crystal  space group  functional  remark  result
GdMgNi4  F-43m  r2SCAN  -  largest local moment 7.10 Bohr magnetons; μ_0M 0.88 T; modulus of the electron spin polarization P(E_F) 53 %
La2Zr3Ge4  Pnma  r2SCAN  -  largest local moment 0.42 Bohr magnetons; μ_0M 0.10 T; modulus of the electron spin polarization P(E_F) 3 %
Bi15Mg32CrO72  P3  r2SCAN  the magnetic order is undecided  largest local moment 0.95 Bohr magnetons; μ_0M 0.01 T
FeZr32Te31  Cm  r2SCAN  -  largest local moment 2.78 Bohr magnetons; μ_0M 0.01 T; modulus of the electron spin polarization P(E_F) 12 %; lowest energy among non-FM spin configurations, referenced to FM 4 meV per magnetic atom
Ra7Mn6O19  C2/m  r2SCAN  -  largest local moment 2.44 Bohr magnetons; μ_0M 0.00 T; lowest energy among non-FM spin configurations, referenced to FM -69 meV per magnetic atom
Zn2FeInTi2(PO4)6  R3  r2SCAN+U  the magnetic order is undecided  largest local moment 4.01 Bohr magnetons; μ_0M 0.13 T; lowest energy among non-FM spin configurations, referenced to FM 0.0 meV per magnetic atom
Gd2ZnBi4  P-4m2  r2SCAN+rVV10  -  largest local moment 7.13 Bohr magnetons; μ_0M 0.00 T; modulus of the electron spin polarization P(E_F) 0.00 %; lowest energy among non-FM spin configurations, referenced to FM -12 meV per magnetic atom
CeAsO3  P2_1/c  r2SCAN+rVV10  the magnetic order is undecided  largest local moment 0.95 Bohr magnetons; μ_0M 0.17 T; lowest energy among non-FM spin configurations, referenced to FM 0.0 meV per magnetic atom
Sc2Ti4O9  P-3c1  r2SCAN  the magnetic order is undecided  largest local moment 0.62 Bohr magnetons; μ_0M 0.15 T; modulus of the electron spin polarization P(E_F) 82 %
SrSi  Immm  r2SCAN+rVV10  the magnetic order is undecided  largest local moment 0.09 Bohr magnetons; μ_0M 0.02 T; modulus of the electron spin polarization P(E_F) 9 %
Gd2PdAl6Si4  R-3m  r2SCAN  the magnetic order is undecided  largest local moment 7.06 Bohr magnetons; μ_0M 0.66 T; modulus of the electron spin polarization P(E_F) 8 %; lowest energy among non-FM spin configurations, referenced to FM 1 meV per magnetic atom
GeIr2O6  C2/m  r2SCAN+rVV10  -  largest local moment 0.47 Bohr magnetons; μ_0M 0.00 T; lowest energy among non-FM spin configurations, referenced to FM -11 meV per magnetic atom
Ta2MnAl3  R-3m  r2SCAN+rVV10  -  largest local moment 2.88 Bohr magnetons; μ_0M 0.00 T; modulus of the electron spin polarization P(E_F) 0.00 %; lowest energy among non-FM spin configurations, referenced to FM -14 meV per magnetic atom
PuTa2Ru3  P4/mmm  r2SCAN  -  largest local moment 4.87 Bohr magnetons; μ_0M 0.00 T; modulus of the electron spin polarization P(E_F) 0.00 %; lowest energy among non-FM spin configurations, referenced to FM -21 meV per magnetic atom
LiBaCa2  P4mm  r2SCAN  the magnetic order is undecided  largest local moment 0.06 Bohr magnetons; μ_0M 0.02 T; modulus of the electron spin polarization P(E_F) 3 %
Cr2TiO5  C2/c  HSE06  -  largest local moment 2.38 Bohr magnetons; μ_0M 0.00 T; lowest energy among non-FM spin configurations, referenced to FM -26 meV per magnetic atom
Cs2CoO3  Cmcm  r2SCAN+U  -  largest local moment 2.85 Bohr magnetons; μ_0M 0.00 T; lowest energy among non-FM spin configurations, referenced to FM -296 meV per magnetic atom
Sr2V3O9  Cc  r2SCAN+U+rVV10  -  largest local moment 0.71 Bohr magnetons; μ_0M 0.00 T; lowest energy among non-FM spin configurations, referenced to FM -4 meV per magnetic atom
AuIn15Se16S8  Cm  r2SCAN+rVV10  -  largest local moment 0.33 Bohr magnetons; μ_0M 0.00 T; lowest energy among non-FM spin configurations, referenced to FM -9 meV per magnetic atom
GdCuBr  P-3m1  r2SCAN+rVV10  -  largest local moment 7.14 Bohr magnetons; μ_0M 0.00 T; modulus of the electron spin polarization P(E_F) 0.00 %; lowest energy among non-FM spin configurations, referenced to FM -11 meV per magnetic atom
ZrFe3  P3m1  r2SCAN  -  largest local moment 3.16 Bohr magnetons; μ_0M 1.29 T; modulus of the electron spin polarization P(E_F) 5 %; lowest energy among non-FM spin configurations, referenced to FM 63 meV per magnetic atom
Rb8Li8Mg7TiO16  P1  r2SCAN  -  largest local moment 0.74 Bohr magnetons; μ_0M 0.00 T; lowest energy among non-FM spin configurations, referenced to FM -6 meV per magnetic atom
Ti2PSe  P-6m2  r2SCAN  -  largest local moment 0.48 Bohr magnetons; μ_0M 0.22 T; modulus of the electron spin polarization P(E_F) 16 %; lowest energy among non-FM spin configurations, referenced to FM 4.4 meV per magnetic atom
Hf7Sn8NbF48  I4/mmm  r2SCAN0  the magnetic order is undecided  largest local moment 0.46 Bohr magnetons; μ_0M 0.01 T